Calculated properties

According to r2SCAN+rVV10 with HSE06 band edges, H at an interstitial site in Ga₃AlSb₄ (gallium aluminum antimonide) in P4̄3m (growth conditions most conducive to defect formation) has a defect formation energy at the valence band maximum (q = +1) of 1.62 eV, a defect formation energy at the valence band maximum (q = 0) of 2.40 eV and a defect formation energy at the valence band maximum (q = -1) of 2.43 eV.
According to r²SCAN, the cubic Laves phase ZrIr₂(331) surface (top layer half a plane of Ir, then Zr) has a scalar surface stress ½ Tr f (positive if tensile) of 2.0 N/m.
At the r²SCAN level, a (010)-oriented surface of K₃Ag₂F₇ (potassium silver fluoride) in Ccce (top layer F, then K) shows a vertical relaxation of surface fluorine (negative towards the centre of the slab) of -0.02 angstrom.
According to r2SCAN+rVV10, the LaSeCl(100) surface in Pnma (top layer Se, then Cl) has a vertical relaxation of surface selenium (negative towards the centre of the slab) of -0.65 angstrom.
According to r2SCAN with HSE06 band edges, a substitutional N impurity at the S site in Y₂OS₂ in P2₁/c (Wyck. 4e, frac. coords [0.42, 0.22, 0.47]) has a luminescence band width at room temperature for capture of an electron by the defect with charge 0 of 0.57 eV.
At the HSE level, interstitial O in Sc(TeO3)F in Pnna (remark: further charges may be stable) shows an ε(0/2-) − E_v of 2.19 eV and an E_c − ε(0/2-) of 2.40 eV.
According to r²SCAN, O and S on each other's sites in Bi₂O₂(SO₄) in C2/c (charge: 0) (remark: ends as another defect, in which an exchanged atom lies far from the site that it was given) has a site-exchange energy for two neighboring atoms of 11.21 eV.
According to r2SCAN+rVV10 with HSE06 band edges, antisite Sn on the Se sublattice in Zr₃Sn₂Se₈ (zirconium tin selenide) in C2/m (4i site at (0.11, 0, 0.4), under the growth conditions most favorable for the defect) (remark: further charges may be stable) has a defect formation energy at the valence band maximum (q = +4) of 1.15 eV, a defect formation energy at the valence band maximum (q = +3) of 1.28 eV, a defect formation energy at the valence band maximum (q = +2) of 1.69 eV, a defect formation energy at the valence band maximum (q = +1) of 2.06 eV, a defect formation energy at the valence band maximum (q = 0) of 2.53 eV and a defect formation energy at the valence band maximum (q = -1) of 3.08 eV.
According to r²SCAN, a neutral Co vacancy in B2 CoAl in Pm-3m (Co-rich) has a defect formation energy of 1.38 eV.
At the r2SCAN with HSE06 band edges level, C on O's site in BaSi2O5 in Pnma (site 4c at 0.34 0.25 0.04, in the growth that favours it most) (remark: further charges may be stable) shows a defect formation energy at the valence band maximum (q = +2) of 2.33 eV, a defect formation energy at the valence band maximum (q = +1) of 3.20 eV, a defect formation energy at the valence band maximum (q = 0) of 4.01 eV, a defect formation energy at the valence band maximum (q = -1) of 7.65 eV and a defect formation energy at the valence band maximum (q = -2) of 12.72 eV.
At the r2SCAN with HSE06 band edges level, a substitutional Al impurity at the Si site in Ca₅Si₂O₈(CO₃) in P2₁/c (4e site at (0.44, 0.22, 0.37), most favorable growth conditions for the defect) (remark: further charges may be stable) shows a defect formation energy at the valence band maximum (q = +1) of 1.95 eV, a defect formation energy at the valence band maximum (q = 0) of 0.97 eV and a defect formation energy at the valence band maximum (q = -1) of 2.64 eV.
According to r²SCAN, the (100) surface of TbZn3 in Pnma (ending in TbZn over Zn) has a work function of 3.46 eV.
According to r2SCAN+rVV10, the Ba-Pd-Al compound Ba₂PdAl in R3m has a volume magnetization μ_0M of 0.057 T and a P(E_F) of -36 %.
At the r2SCAN+rVV10 level, a (110)-oriented surface of Ba₃P₂ (barium phosphide) in I4̄2d (top layer half a plane of Ba, then Ba₂P₂, P, Ba, 2 P, Ba, P, Ba₂P₂, 6 Ba and Ba₂P₂, from the bulk band edges) shows an EA of 2.25 eV.
According to r2SCAN+rVV10, CuZn₂AlTe₄ (copper zinc aluminum telluride) in I4̄2m has a calculated smallest valence-to-conduction band separation at the same k-point of 1.69 eV and a calculated SOC-corrected band gap of 1.51 eV.
At the r2SCAN with HSE06 band edges level, Sr vacancy in SrNH in Pnma (in the growth that favours it most) shows a formation energy with the Fermi level at midgap of 2.27 eV.